Within r2SCAN with HSE06 band edges, a film of W₃Tc on a-HfO₂ (remark: a learned potential made the glass; doubtful) is found to have a p-type Schottky barrier height of 3.90 eV.
the YGe₃(021) (Cmcm)/SiGe(110) (F4̄3m) interface was studied in r2SCAN+rVV10, where its shortest nearest-neighbor distance across the interface equals 2.36 angstrom and its potential step due to the interface dipole equals -0.0333 eV.